Simulation summary

When the (11-20) surface of RbMgSbBr6 [P312] (3.5 Å film) is calculated with HSEsol (remark: doubtful: the cell's symmetry or starting geometry may have kept it from a lower structure), the calculated minimum vertical band gap is 2.841 eV.
We ran DFT-PBEsol on MgMnRhPt [F-43m] and found that its a is 6.108 Å, its density is 11.00 g/cm3, its average nearest-neighbor distance ⟨d_NN⟩ is 2.645 Å and its min. internuclear distance is 2.645 Å.
We ran AM05 on Ag2CaLi2P2(10-11) surface [R-3m, #166] (film thickness 10.9 Å) and found that its calculated minimum vertical band gap is 0.441 eV.
When Ga_Pb (site 2 of 3) in ordered PbS0.25Se0.75 [Imm2, #44] (site fraction 1/16) is calculated with hybrid DFT (HSE06), the calculated HOMO-LUMO gap is 0.000 eV.